Calculated properties

* Mg2Pt2SnSi (Pmc21): r²SCAN net magnetic moment μ 0.00 μ_B/atom
* ZrGa2 (Cmcm): r²SCAN volumetric mass density 6.99 g/cm³, cohesive energy of the solid 4.28 eV per atom, density of states at the Fermi energy 0.47 per eV per atom
* IrCu8 (I4/mmm): r²SCAN atomic volume 11.8 Å3/atom
* Cs2TeF6 (P63mc): r2SCAN+rVV10 formation energy per atom -2.70 eV per atom
* CaLu3O2N2 (R-3m): GGA-PBE atomic volume 13.5 Å3/atom
* indium arsenate (P2/c): r2SCAN+rVV10 calculated Eg 2.04 eV
* Li2HfO3 (C2/c): r²SCAN formation energy per atom -3.01 eV per atom; vs measured: formation enthalpy = -1774 kJ/mol, or -3.0644 eV/atom (monoclinic, 298 K)
* Rb4TiO4 (P-421c): r²SCAN atomic volume 21.2 Å3/atom